DFT results

We ran DFT-PBEsol on A15 PtV₃ (Pm-3n) (+2.4% biaxial strain in (001), no Poisson relaxation) (remark: without LO-TO splitting) and found that its ω_max(Γ) is 266 1/cm.
When As₄Se₅ (P2₁/m) (under an applied pressure of 1.5 GPa) is calculated with HSE06+D3(BJ) (remark: without LO-TO splitting), the ω_max(Γ) is 274 1/cm.